HSE06 gives Au_In in bixbyite In2O3 (No. 206) (charge +1, spin 1/2, on the In site with 6 O at a mean 2.18 Å, about Ci symmetry, nucleus: In with 6 O at 2.12 to 2.28 Å, 3.38 Å from the atom with the most spin, mean of 2 alike) (remark: this charge is never the stable one; the isotropic part lacks core polarization) an isotropic part of the ¹¹⁵In hyperfine interaction of -53.5 MHz and an axial component of the ¹¹⁵In hyperfine tensor, (A∥ − a_iso)/2 of -0.88 MHz.